DFT results

r2SCAN meta-GGA predicts that trigonal Ga2HfZn2Zr (space group P-3m1) has a resistivity–mean free path product along the worst axis of 25.4 ×10⁻¹⁶ Ω m².
r2SCAN+rVV10 gives tetragonal FIn (space group P4/nmm) a resistivity–mean free path product along the worst axis of 82.4 ×10⁻¹⁶ Ω m².
r2SCAN meta-GGA predicts that hexagonal BGeNb2 (space group P63/mmc) has a resistivity–mean free path product along the worst axis of 22.8 ×10⁻¹⁶ Ω m².
r2SCAN meta-GGA predicts that monoclinic AuLa6Rh3 (space group P21/m) has a resistivity–mean free path product along the worst axis of 56.5 ×10⁻¹⁶ Ω m².
r2SCAN+U gives monoclinic F5O7V6 (space group Pm) a resistivity–mean free path product along the worst axis of 177 ×10⁻¹⁶ Ω m² and a spin polarization of the current of 100 %.
r2SCAN meta-GGA predicts that orthorhombic CuGd2Ir2 (space group Immm) has a resistivity–mean free path product along the worst axis of 17.7 ×10⁻¹⁶ Ω m² and a spin polarization of the current of -1 %.
r2SCAN meta-GGA predicts that monoclinic C3Co3Cr4Sc2 (space group C2/c) has a resistivity–mean free path product along the worst axis of 51.7 ×10⁻¹⁶ Ω m² and a spin polarization of the current of -51 %.
r2SCAN meta-GGA predicts that tetragonal AuSr2Zn7 (space group P-4m2) has a resistivity–mean free path product along the worst axis of 19.8 ×10⁻¹⁶ Ω m².
r2SCAN meta-GGA gives tetragonal Au4Nb5Pd (space group P4/mmm) a resistivity–mean free path product along the worst axis of 16.5 ×10⁻¹⁶ Ω m².
r2SCAN meta-GGA predicts that monoclinic As4CoNi (space group P2/m) has a resistivity–mean free path product along the worst axis of 43.3 ×10⁻¹⁶ Ω m².
r2SCAN meta-GGA predicts that monoclinic Ag2Cu4La3 (space group C2/m) has a resistivity–mean free path product along the worst axis of 19.4 ×10⁻¹⁶ Ω m².
r2SCAN meta-GGA predicts that tetragonal Al2Co3Zn (space group P4/mmm) has a resistivity–mean free path product along the worst axis of 22.9 ×10⁻¹⁶ Ω m².
r2SCAN+rVV10 gives monoclinic SSbTe2Y4 (space group P2/m) a resistivity–mean free path product along the worst axis of 38.4 ×10⁻¹⁶ Ω m².
r2SCAN meta-GGA gives Sc2CuGe (space group P21/m) a resistivity–mean free path product along the worst axis of 29.7 ×10⁻¹⁶ Ω m² and a spin polarization of the current of 31 %.
r2SCAN meta-GGA gives tetragonal As3GeNi4Sr2 (space group P-4m2) a resistivity–mean free path product along the worst axis of 21.9 ×10⁻¹⁶ Ω m².
r2SCAN meta-GGA gives orthorhombic IrMo2Ti3 (space group Cmmm) a resistivity–mean free path product along the worst axis of 8.85 ×10⁻¹⁶ Ω m².
r2SCAN+rVV10 gives La2FeC (space group Immm) a resistivity–mean free path product along the worst axis of 47.0 ×10⁻¹⁶ Ω m².
r2SCAN meta-GGA predicts that TiMnIr6 (space group P4/mmm) has a resistivity–mean free path product along the worst axis of 11.5 ×10⁻¹⁶ Ω m².
r2SCAN meta-GGA gives orthorhombic Hf2Pd5Pt (space group Pbam) a resistivity–mean free path product along the worst axis of 58.2 ×10⁻¹⁶ Ω m².
r2SCAN meta-GGA predicts that monoclinic CoPt5 (space group C2/m) has a resistivity–mean free path product along the worst axis of 10.5 ×10⁻¹⁶ Ω m² and a spin polarization of the current of 9 %.
r2SCAN+rVV10 predicts that orthorhombic Au2La5N2 (space group Ima2) has a resistivity–mean free path product along the worst axis of 63.4 ×10⁻¹⁶ Ω m².
r2SCAN meta-GGA predicts that orthorhombic B4HfRu (space group Cmmm) has a resistivity–mean free path product along the worst axis of 19.6 ×10⁻¹⁶ Ω m².
r2SCAN meta-GGA predicts that tetragonal As2BaIrRh (space group I-4m2) has a resistivity–mean free path product along the worst axis of 16.4 ×10⁻¹⁶ Ω m².
r2SCAN meta-GGA gives TiTaSn (space group I4/mmm) a resistivity–mean free path product along the worst axis of 21.4 ×10⁻¹⁶ Ω m².
r2SCAN meta-GGA gives tetragonal MgRh2Zn (space group P4/mmm) a resistivity–mean free path product along the worst axis of 9.38 ×10⁻¹⁶ Ω m².
r2SCAN meta-GGA predicts that tetragonal Fe3Ti2 (space group I4/mmm) has a resistivity–mean free path product along the worst axis of 14.0 ×10⁻¹⁶ Ω m² and a spin polarization of the current of 1 %.
r2SCAN meta-GGA gives Co2Ni5Ir (space group Immm) a resistivity–mean free path product along the worst axis of 11.5 ×10⁻¹⁶ Ω m² and a spin polarization of the current of 43 %.
r2SCAN meta-GGA predicts that monoclinic Ba2CuIn3 (space group Cm) has a resistivity–mean free path product along the worst axis of 27.1 ×10⁻¹⁶ Ω m² and a spin polarization of the current of 14 %.
r2SCAN meta-GGA predicts that hexagonal FeGa2Ta3Zr3 (space group P-62m) has a resistivity–mean free path product along the worst axis of 38.8 ×10⁻¹⁶ Ω m².
r2SCAN meta-GGA gives hexagonal Au2Mg3Y3Zn (space group P-62m) a resistivity–mean free path product along the worst axis of 28.6 ×10⁻¹⁶ Ω m².
r2SCAN meta-GGA gives orthorhombic CSc3Zn (space group Imma) a resistivity–mean free path product along the worst axis of 34.0 ×10⁻¹⁶ Ω m².
r2SCAN meta-GGA gives SrMn2Si2 (space group I4/mmm) a resistivity–mean free path product along the worst axis of 88.7 ×10⁻¹⁶ Ω m².